r2SCAN predicts that RhSn4 in P3121 has a modulus of rigidity (G) of 39.8 GPa, an E of 103 GPa, a Poisson coefficient of 0.29, a D_calc of 8.23 g/cm^3, a bulk modulus of elasticity of 80.4 GPa and an AU of 0.37.